Computed values

Formula  Symmetry  Theory  Result
BaMnP2O7  #14  r2SCAN+U  single-axis rms displacement u_rms (Ba, 0 K) 0.038 Å; single-axis rms displacement u_rms (Mn, 0 K) 0.046 Å; single-axis rms displacement u_rms (P, 0 K) 0.042 Å; single-axis rms displacement u_rms (O, 0 K) 0.062 Å
LiZnPS4  I-4  r2SCAN  single-axis rms displacement u_rms (Li, 0 K) 0.095 Å; single-axis rms displacement u_rms (Zn, 0 K) 0.050 Å; single-axis rms displacement u_rms (P, 0 K) 0.048 Å; single-axis rms displacement u_rms (S, 0 K) 0.057 Å
Cu2HgSnS4  Pmn21  r2SCAN  single-axis rms displacement u_rms (Cu, 0 K) 0.054 Å; single-axis rms displacement u_rms (Hg, 0 K) 0.044 Å; single-axis rms displacement u_rms (Sn, 0 K) 0.039 Å; single-axis rms displacement u_rms (S, 0 K) 0.052 Å
double perovskite Nd2CoMnO6  -  r2SCAN+U  single-axis rms displacement u_rms (Nd, 0 K) 0.032 Å; single-axis rms displacement u_rms (Co, 0 K) 0.037 Å; single-axis rms displacement u_rms (Mn, 0 K) 0.034 Å; single-axis rms displacement u_rms (O, 0 K) 0.055 Å
K3Tm(PO4)2  #11  r2SCAN  single-axis rms displacement u_rms (K, 0 K) 0.057 Å; single-axis rms displacement u_rms (Tm, 0 K) 0.032 Å; single-axis rms displacement u_rms (P, 0 K) 0.040 Å; single-axis rms displacement u_rms (O, 0 K) 0.061 Å
K3VS4  Pnma  r2SCAN+rVV10  single-axis rms displacement u_rms (K, 0 K) 0.068 Å; single-axis rms displacement u_rms (V, 0 K) 0.046 Å; single-axis rms displacement u_rms (S, 0 K) 0.063 Å
CoPt2O6  #162  r2SCAN+U  single-axis rms displacement u_rms (Co, 0 K) 0.040 Å; single-axis rms displacement u_rms (Pt, 0 K) 0.025 Å; single-axis rms displacement u_rms (O, 0 K) 0.052 Å
ReO3Cl  #14  r2SCAN+rVV10  single-axis rms displacement u_rms (Re, 0 K) 0.041 Å; single-axis rms displacement u_rms (O, 0 K) 0.072 Å; single-axis rms displacement u_rms (Cl, 0 K) 0.065 Å
Sc5Sn3  #193  r2SCAN  single-axis rms displacement u_rms (Sc, 0 K) 0.048 Å; single-axis rms displacement u_rms (Sn, 0 K) 0.037 Å
Ca2PdO4  Pbam  r2SCAN  single-axis rms displacement u_rms (Ca, 0 K) 0.045 Å; single-axis rms displacement u_rms (Pd, 0 K) 0.029 Å; single-axis rms displacement u_rms (O, 0 K) 0.054 Å
Cs3(NH3)4F3  #220  r2SCAN  single-axis rms displacement u_rms (Cs, 0 K) 0.051 Å; single-axis rms displacement u_rms (N, 0 K) 0.085 Å; single-axis rms displacement u_rms (H, 0 K) 0.143 Å; single-axis rms displacement u_rms (F, 0 K) 0.081 Å
YCuOTe  #129  r2SCAN  single-axis rms displacement u_rms (Y, 0 K) 0.038 Å; single-axis rms displacement u_rms (Cu, 0 K) 0.058 Å; single-axis rms displacement u_rms (O, 0 K) 0.055 Å; single-axis rms displacement u_rms (Te, 0 K) 0.040 Å
Ag3VSe3S  #160  r2SCAN+rVV10  single-axis rms displacement u_rms (Ag, 0 K) 0.055 Å; single-axis rms displacement u_rms (V, 0 K) 0.044 Å; single-axis rms displacement u_rms (Se, 0 K) 0.049 Å; single-axis rms displacement u_rms (S, 0 K) 0.055 Å
Pb2Cu3O2(NO3)2(SeO3)2  #36  r2SCAN+rVV10  single-axis rms displacement u_rms (Pb, 0 K) 0.036 Å; single-axis rms displacement u_rms (Cu, 0 K) 0.043 Å; single-axis rms displacement u_rms (N, 0 K) 0.062 Å; single-axis rms displacement u_rms (Se, 0 K) 0.039 Å; single-axis rms displacement u_rms (O, 0 K) 0.070 Å
YCuMnTe3  Cmcm  r2SCAN+rVV10  single-axis rms displacement u_rms (Y, 0 K) 0.044 Å; single-axis rms displacement u_rms (Cu, 0 K) 0.053 Å; single-axis rms displacement u_rms (Mn, 0 K) 0.053 Å; single-axis rms displacement u_rms (Te, 0 K) 0.041 Å
Mg2ZnMnO4  I-42m  r2SCAN+U  single-axis rms displacement u_rms (Mg, 0 K) 0.050 Å; single-axis rms displacement u_rms (Zn, 0 K) 0.042 Å; single-axis rms displacement u_rms (Mn, 0 K) 0.045 Å; single-axis rms displacement u_rms (O, 0 K) 0.055 Å